rev-vdW-DF2 predicts that P2 adsorbed on Ru(10-15) (remark: this method missed its lab check; some starts fell apart, so it may be short-lived) has a formation energy ΔEf with respect to gaseous PH3 and H2 of -4.18 eV.
rev-vdW-DF2 gives CCHCHCHC adsorbed on Mo(110) precovered with 10.7 O per nm² (1.12 nm² cell) (remark: this method missed its lab check on clean surfaces; the layer rearranges into a higher form than its reference, and a lower one may exist; the layer has a lower arrangement that the search missed) a formation energy ΔEf with respect to gaseous CH4 and H2 of 4.65 eV and a coverage-induced change in adsorption energy from the clean surface (positive if weaker) of 1.01 eV.
HSE06 (relaxed in HSE06) gives interstitial molecular N2 in amorphous InGaZnO4 quenched at 270 K/ps (at a void-edge site hosting molecular N2 at q = 0, neither N coordinated to a metal, EF = EC, N2 gas reference) (remark: a learned potential made the glass; not checked against measurements; without dispersion; one site in one model) an E_f (q = 0) of 0.89 eV.